Calculated properties

non-polar orthorhombic (Pbcn) HfO2 with Sc on 6.25% of the cation sites and V on 6.25% of the cation sites, stress-free, one quasi-random Hf28Sc2V2O64 cell by r²SCAN+rVV10 (remark: not checked against measurements) -> minimum pseudocubic lattice parameter 4.876 angstrom, intermediate edge length of the pseudocubic cell 5.169 angstrom, longest pseudocubic axis 5.693 angstrom
amorphous Al2O3 on amorphous InGaZnO4, added N atom (bonded to 3 Al at 1.80 to 1.82 Å; 1.8 Å into the amorphous Al2O3 from the interface) at an O vacancy with added N (charge -1; 1.8 Å into the amorphous Al2O3 from the interface) in a stack by PBEsol ΔSCF on HSE06 geometries (remark: atoms' shifts narrowly missed their lab check; one small model of the interface) -> core-level N 1s binding energy (on a scale that puts the mean O 1s line of the amorphous Al2O3 at 531 eV, calibrated to one measured line of each element) 395.62 eV
S-on-O substitution near the interface between an amorphous HfO2 overlayer and a MoS2 monolayer, 0.9 Å into the amorphous HfO2 from interface 2, at a site bonded to 3 Hf by HISS (remark: one site in one model; a nearby site is lower; a lower state of another sort isn't counted; includes a wider rearrangement of the stack; not converged with the cell's size; the same calculation in HSE06 missed its lab check) -> effective correlation energy U_eff at charge state +3 -1.37 eV, effective correlation energy U_eff at charge state +2 2.10 eV
tetragonal TaP [I41md, no. 109], substrate-free layer, 0.57 nm thick, parallel to the (001) plane, 4 atomic layers, unlike faces with the top one Ta-terminated, with 9 H atoms/nm² adsorbed in an ordered layer on the top face, 300 K, current along the more conductive in-plane <100> axis by r²SCAN (remark: not checked against measurements; the relaxation wasn't fully converged; magnetic here, unlike the bulk, perhaps spuriously; functionals differ widely on its moments) -> G_ball/W 3.36 G₀/nm, ballistic conductance per unit area 0.456 ×10¹⁵ S/m², conductance per unit cross section relative to bulk in the ballistic limit 8.94, ratio of electrical conductivity to that of the bulk for a common constant relaxation time 7.04, ratio of majority-spin to total ballistic conductance 50 %, ballistic conductance normalized to the clean-film value in the same crystallographic direction 1.25
orthorhombic (Pca2_1) Hf0.5Zr0.5O2(001) ferroelectric capacitor with Ti-terminated TiN(111) electrodes at zero bias, 8 cation planes thick, ordered alloy, rock-salt TiN strained to fit the film, abrupt single-domain model, polarization counted from cubic fluorite, with Zr in place of all the outermost cations at its top interface, polarized away from the top interface by PBEsol on r²SCAN+rVV10 geometries (remark: not checked against measurements; the film became distorted at an interface) -> out-of-plane electric field Ez inside the film (negative if antiparallel to P) -3.1 MV/cm
tetragonal MoSi2(110) surface (Mo/Si-terminated) containing one Ru-on-Mo point defect 4.6 Å deep by r²SCAN+rVV10 on rescaled rev-vdW-DF2 geometries (remark: the same calculation in rev-vdW-DF2 missed its lab check on pure metals) -> ΔE_sub (Ru from Ru(s), Mo to Mo(s)) 0.41 eV
interstitial Sr atom in a-SiC:H with 42% H, charge 0, mean over cells by r²SCAN (remark: the glass is a bond-switching model; charge or spin leaves the guest in some cells) -> total magnetic moment at the transition state of migration 0.0 μ_B, d_min(Sr–X), X = any atom, migration saddle point 2.31 angstrom, network deformation energy of the glass in the activated state of the diffusion hop 4.79 eV
a single Fe adatom on TiN(111), with a full layer of O in the places of the next N by r²SCAN+rVV10 (remark: this method missed its lab check on barriers; an idealized termination) -> Ed (hopping, easiest direction) 0.525 eV
adsorbate-free W(110), C atom (in C5H13O2Si; bonded to 3 H and C) of reacted Si(nPr)(OMe)3 (split into C5H13O2Si (on W) and CH3O (on W)), coverage 0.67 per nm² by r²SCAN on r²SCAN+rVV10 geometries (remark: other products may be lower; the hole is probably overscreened in this small cell; a charge-transfer final state, so the main line may lie higher) -> QTAIM charge of C in the presence of the core hole, including the hole's charge -1.11 e, adsorbate Bader electron gain in the core-hole state (overstates charge transfer) 0.47
interstitial F in non-crystalline Ga-Zn oxide of metal ratio Ga:Zn = 2:1, at a site where it rests at charge -1 as a fluoride ion, with F bonded to Zn at 1.97 Å, Ga at 2.09 Å, Fermi level at the conduction band minimum, against ½F2 by HSE06 (remark: a learned potential made the glass; not checked against measurements; one site in one model; includes a lasting rearrangement of the glass) -> E^f (q = -1) -3.53 eV
amorphous In-Ga-Zn oxide (In:Ga:Zn = 2:3:1), O atom (bonded to 1 In and 2 Ga at 1.88 to 2.08 Å), defect-free, quenched sample 8 by LAK on r²SCAN geometries (remark: such values missed their lab check; a learned potential made the glass) -> ¹⁷O C_Q 3.28 MHz
amorphous InGaZnO4 with 6.9 OH per nm², band of the C-C stretch of CH3 bonded to C (one mode per cell) at the reacting site before the step O-H* + O-ZnEt* → (O)2Zn* + C2H6 (earlier: ZnEt2 binds at O-H and loses Et as C2H6), 1.2 nm² cell by r²SCAN+rVV10 (remark: not checked against measurements; one small patch, and a learned potential made the glass) -> IR band intensity per simulation cell (electric field along the surface normal) 0.0 km/mol
acid–base equilibrium [Sc(H3SiO4)(H2O)5]²⁺ ⇌ H⁺ + [Sc(H3SiO4)(OH)(H2O)4]⁺ in aqueous medium, ligand, in any protonation state: silicate by DLPNO-CCSD(T)/CBS//B3LYP-D4 plus ωB97M-V/SMD solvation with no outer waters and a literature proton hydration energy (remark: the same calculation in ωB97M-V/SMD missed its lab check; the method's mean absolute error on like measurements is 4.4 log units; a structure keeps a stray imaginary mode) -> acid dissociation exponent at 25 °C 4.1
reaction Si2H6* → 2 SiH3* on Co/Si-terminated CoSi(100) precovered with 3.4 CH2CHCH2 per nm², 1.17 nm² cell by RPBE//rev-vdW-DF2 (remark: the layer rearranges into a higher form than its reference, and a lower one may exist; an adsorbed state may be short-lived; it may split as it lands; only an estimate, as no saddle converged) -> activation barrier relative to the adsorbed reactant 1.11 eV
aqueous cleavage of the Si-N bond of the silicon oxynitride cluster model Si(OSiH3)3-NHSiH3 by HF with H3PO4, 3 further explicit waters, etchant at 1 mol/L, its parts already together, associative path by ωB97M-V/SMD//B3LYP-D4 (remark: this method missed its lab check; the change with temperature is unreliable; ωB97M-V's Si-N barriers are far below those from measured etch rates) -> activation free energy at 80 °C (largest rise from the reactants or any earlier minimum) 68.4 kJ mol⁻¹, log10(k_Eyring/s⁻¹) per bond at 80 °C with 1 mol/L pre-associated etchant 2.8, activation free energy at 160 °C (largest rise from the reactants or any earlier minimum) 86.4 kJ mol⁻¹, log10(k_Eyring/s⁻¹) per bond at 160 °C with 1 mol/L pre-associated etchant 2.5
amorphous In-Zn oxide (In:Zn = 2:1), In atom (neighbours O at 2.09, 2.11, 2.11, 2.16 and 2.36 Å; H at 1.98 Å; nearest metal Zn at 3.31 Å; 1.95 Å from the defect) at an O vacancy holding one H (charge +1; as H on metal; the missing O was bonded to 3 In and 1 Zn; nearest metals In at 1.9 Å, In at 2.3 Å, In at 2.3 Å, Zn at 2.7 Å and In at 3.3 Å) by HSE06 ΔSCF on r²SCAN geometries (remark: not checked against measurements; a learned potential made the glass; without the cell's charged background, about 0.2 eV higher per unit of positive charge) -> In 3d BE shift vs. mean In BE of the defect-free film -0.36 eV
Sn at the coincidence interface of Rh(111) with Si-terminated 3C-SiC(111), one solute atom per 0.75 nm², matched at 4:3 surface cells, rotated by 30°, SiC strained by 0.7% and 0.7% by r²SCAN (remark: not checked against measurements; an idealized interface, with no sites tried inside the SiC; the conductor would break within itself first) -> free-surface segregation energy in rhodium, solute on the Rh fracture surface, referenced to a bulk substitutional site (negative if bound) -1.39 eV
gas-phase insertion reaction of SiCl2 with Ti(CH3)Cl3 giving Ti(SiCl3)(CH3)Cl2 by CCSD(T)//ωB97X-D3(BJ) (remark: the same calculation in ωB97M-V missed its lab check on transition metals' reaction enthalpies) -> enthalpy of reaction at 298 K -51.0 kJ mol⁻¹
a single Ru adatom on one layer of pseudomorphic Ru on Pt(111) by r²SCAN+rVV10 (remark: not checked against measurements; the slab's magnetism may be an artefact; the added element's arrangement is assumed) -> Ed (hopping, easiest direction) 0.515 eV, surface exchange barrier 1.118 eV
alpha-Al2O3 [R-3c, no. 167], gallium-zinc pair (GaAl–ZnAl), charge +1, spin 1, about C1 symmetry, nucleus: Ga with 6 O at 1.88 to 2.08 Å, part of the defect, 4.92 Å from the atom with the most spin by PBEsol on HSE06 geometries (remark: HSE06, which gave the structure, may spread the hole too far) -> ⁶⁹Ga quadrupole coupling constant 12.8 MHz, Voronoi atomic spin population ρ 0.000 electrons
(Si, C)-codoped zb-Al0.75Sc0.25N (Si on 2.08% of cation sites, C on 2.08% of anion sites), stress-free, one quasi-random Al35Sc12SiCN47 cell by LDA (remark: not checked against measurements) -> ΔE vs. wurtzite (B4) 91.7 meV per formula unit
amorphous In-Ga-Zn oxide (In:Ga:Zn = 1:4:1), O atom (bonded to 3 Ga at 1.81 to 1.95 Å), defect-free, quenched sample 8 by LAK on r²SCAN geometries (remark: such values missed their lab check; a learned potential made the glass) -> ¹⁷O C_Q 4.53 MHz
the reaction ZrCp2* → Zr(cyclo[CCHCHCHCH])(Cp)* + H* on Al-terminated D023-ZrAl3(110) by RPBE//rev-vdW-DF2 -> activation barrier relative to the adsorbed reactant 0.98 eV
Hf-substituted GaAs (F-43m, 1.56% Hf occupancy on the Ga site, 3.4×10²⁰ cm⁻³), periodic array of neutral dopants, at the undoped r2SCAN lattice, no spin-orbit coupling by LAK on r²SCAN geometries (remark: not checked against measurements) -> L-valley offset from the conduction band edge in the undoped material 0.271 eV, doping-induced change in the conduction valley offset EL − Ec -0.012 eV